{"formula": "InGaSe2", "sg": "R3m, #160", "case": "2D sheet, 3 ML", "xc": "DFT (LDA)", "remark": "doubtful", "electron affinity [eV]": 5.00}
{"formula": "WMoSe4", "sg": "Pmmn, #59", "case": "2D sheet, 2 ML", "xc": "HSE06@PBE", "electron affinity [eV]": 3.47}
{"formula": "TiO2", "sg": "Pnma, #62", "case": "(001) face, 9.0-Å-thick slab", "lab value": "TiO2 (rutile, P42/mnm): electron affinity = 3.9 eV (approximate)", "xc": "DFT-PBE", "electron affinity [eV]": 4.01}
{"formula": "YSc4N5", "sg": "C2/m, #12", "case": "(100) face, 9.3-Å-thick slab", "xc": "DFT-PBE", "electron affinity [eV]": 3.11}